Calculated properties

| formula | space group | theory | remark | calculated gap between filled and empty bands at the mesh's k-points, which can be wider than the band gap (0 if under 0.1 eV) [eV] |
|---|---|---|---|---|
| NbCr2Rh3 | Pmma | PBE | - | 0.00 |
| EuTi4Fe8 | I4/mmm | PBE+U | - | 0.00 |
| Cr₂MnFeO₆ | C2/c | r2SCAN | - | 0.54 |
| TmMn₆GaGe₅ | P6mm | PBE | 4f levels left out | 0.00 |
| RbVSiO₄ | Pna2₁ | PBE+U | - | 2.51 |
| Co6SnO8 | I4/mmm | PBE+U | - | 0.83 |
| Gd3Cu3Ga8 | Immm | PBE+U | - | 0.00 |
| Ca₂Eu₂Ni₃B₅ | C2/m | PBE+U | - | 0.00 |
| Ag₆NiO₄ | P6₃mc | r2SCAN | - | 0.12 |
| Rb2Mn2Nb4O13 | C2/m | PBE+U | - | 1.63 |
| NaNi₂BiF₈ | I422 | PBE+U | - | 3.82 |